crystal; space group; theory; net magnetisation with non-collinear spins allowed [μB per formula unit]
CsFe(CO3)2; R-3; r2SCAN, by a search for non-collinear orders; 0.00
Mn2Ir4ZnGa; P4/mmm; r2SCAN, by a search for non-collinear orders; 0.00
tetragonal Mn₄Ge; No. 87; r2SCAN, by a search for non-collinear orders; 0.00
hexagonal Zn₂Fe₂O₅; No. 194; r2SCAN+U, by a search for non-collinear orders; 0.00
hexagonal YMnIn; No. 189; r2SCAN, by a search for non-collinear orders; 0.00